Computed values

| formula | case | theory | remark | O 1s binding energy shift without final-state effects, relative to the O average in the defect-free film [eV] | O 1s binding energy shift in the initial-state approximation, relative to the same atom without the defect [eV] |
|---|---|---|---|---|---|
| InGaZnO₄ in a low-density amorphous state at 4.75 g/cm³ | O atom (bonded to 2 Ga; to 1 In and 2 Ga without the defect; 1.55 Å from the defect) at interstitial H (charge -1; as a hydroxyl; nearest metals Ga at 2.3 Å, Zn at 2.5 Å, Ga at 2.7 Å, Ga at 2.8 Å and Zn at 3.0 Å) | r²SCAN | not checked against measurements; a learned potential made the glass; it may ionize in a larger cell; metals trap two of the electrons, and in HSE06 such forms are almost never as stable as charge +1; includes a lasting rearrangement of the glass; without the cell's charged background, about 0.2 eV higher per unit of positive charge; with the core hole its sign may differ | -0.54 | -0.69 |